Simulation summary

gas-phase dissociation SnMe3(OiPr) → SnMe3 + OiPr by r2SCAN-D4//ωB97X-D3(BJ) (remark: not checked against measurements) -> bond dissociation energy at 0 K 3.34 eV
the gas-phase dissociation SOCl2 → SCl2 + O by r2SCAN-D4//ωB97X-D3(BJ) (remark: not checked against measurements) -> bond dissociation energy at 0 K 4.68 eV
bond scission in a free Mo(C6H6) molecule yielding Mo and C6H6 by CCSD(T)//ωB97X-D3(BJ) (remark: not checked against measurements; some of this molecule's thresholds have a large triples correction) -> bond dissociation energy at 0 K 1.31 eV
RhOBr → RhO + Br (gas phase) by CCSD(T)//ωB97X-D3(BJ) (remark: not checked against measurements; some of this molecule's thresholds have a large triples correction) -> bond dissociation energy at 0 K 2.82 eV
gas-phase dissociation InMe2(CF3) → InMe(CF3) + CH3 by r2SCAN-D4//ωB97X-D3(BJ) (remark: not checked against measurements) -> bond dissociation energy at 0 K 2.42 eV
gas-phase dissociation GaCl2(OtBu) → GaCl2 + OtBu by B2GP-PLYP-D3(BJ)//ωB97X-D3(BJ) (remark: not checked against measurements) -> bond dissociation energy at 0 K 3.87 eV
SnCl2(NH2)2 → SnCl(NH2)2 + Cl (gas phase) by B2GP-PLYP-D3(BJ)//ωB97X-D3(BJ) (remark: not checked against measurements) -> bond dissociation energy at 0 K 3.72 eV
the gas-phase dissociation BaS → Ba + S by ωB97M-V//ωB97X-D3(BJ) (remark: not checked against measurements) -> bond dissociation energy at 0 K 4.30 eV
AlF2I → AlF2 + I (gas phase) by r2SCAN-D4//ωB97X-D3(BJ) (remark: not checked against measurements) -> bond dissociation energy at 0 K 3.41 eV
vapor-phase dissociation of [MgBr2]2 to two MgBr2 molecules by B2GP-PLYP-D3(BJ)//ωB97X-D3(BJ) (remark: not checked against measurements) -> bond dissociation energy at 0 K 1.72 eV
gas-phase dissociation SnCl2(NMe2) → SnCl2 + NMe2 by r2SCAN-D4//ωB97X-D3(BJ) (remark: not checked against measurements) -> bond dissociation energy at 0 K 1.09 eV
GaCl3(OH2) → GaCl2(OH2) + Cl (gas phase) by B2GP-PLYP-D3(BJ)//ωB97X-D3(BJ) (remark: not checked against measurements) -> bond dissociation energy at 0 K 4.32 eV
CoOCl2 → CoCl2 + O (gas phase) by PBE0-D3(BJ)//ωB97X-D3(BJ) (remark: not checked against measurements) -> bond dissociation energy at 0 K 1.67 eV
RuOCl3 → RuOCl2 + Cl (gas phase) by ωB97M-V//ωB97X-D3(BJ) (remark: not checked against measurements; a ground state's spin is unsure) -> bond dissociation energy at 0 K 2.15 eV
the gas-phase dissociation GaH2(NHMe) → GaH2 + NHMe by CCSD(T)//ωB97X-D3(BJ) (remark: not checked against measurements) -> bond dissociation energy at 0 K 3.78 eV
the gas-phase dissociation Si(NMe2)(OEt) → Si(NMe2) + OEt by PBE0-D3(BJ)//ωB97X-D3(BJ) (remark: not checked against measurements; a structure keeps a stray imaginary mode) -> bond dissociation energy at 0 K 4.31 eV
the gas-phase dissociation OtBu → tBu + O, parent molecule: tert-butoxyl radical by ωB97M-V//ωB97X-D3(BJ) (remark: not checked against measurements) -> bond dissociation energy at 0 K 3.97 eV
Co(O)H → CoO + H (gas phase) by ωB97M-V//ωB97X-D3(BJ) (remark: not checked against measurements) -> bond dissociation energy at 0 K 2.42 eV
gas-phase dissociation AlMe2(hfac) → AlMe2 + hfac, hfac: hexafluoroacetylacetonato by B2GP-PLYP-D3(BJ)//ωB97X-D3(BJ) (remark: not checked against measurements) -> bond dissociation energy at 0 K 6.15 eV
the gas-phase dissociation PtBr → Pt + Br by r2SCAN-D4//ωB97X-D3(BJ) (remark: not checked against measurements; a ground state's spin is unsure) -> bond dissociation energy at 0 K 2.99 eV
the gas-phase dissociation SiF2I → SiFI + F by PBE0-D3(BJ)//ωB97X-D3(BJ) (remark: not checked against measurements) -> bond dissociation energy at 0 K 4.66 eV
gas-phase dissociation MoCl2(NCMe)2 → MoCl(NCMe)2 + Cl, NCMe: acetonitrile by B2GP-PLYP-D3(BJ)//ωB97X-D3(BJ) (remark: not checked against measurements) -> bond dissociation energy at 0 K 4.64 eV
reaction AlF(OH)2(g) → AlF(OH)(g) + OH(g) by r2SCAN-D4//ωB97X-D3(BJ) (remark: not checked against measurements) -> bond dissociation energy at 0 K 5.26 eV
gas-phase dissociation TiCl3(NMe2) → TiCl3 + NMe2 by r2SCAN-D4//ωB97X-D3(BJ) (remark: not checked against measurements) -> bond dissociation energy at 0 K 3.18 eV